{"compound": "Fe3InSn2", "space_group": "P6/mmm, hexagonal", "system": "at 4 GPa", "method": "r2SCAN", "magnetic moment [μB per atom]": 0.00}
{"compound": "Zr4TiIn5", "space_group": "P4/mmm, tetragonal", "method": "HSE06", "density of states within about 0.2 eV of the Fermi level [states/eV per atom]": 0.462}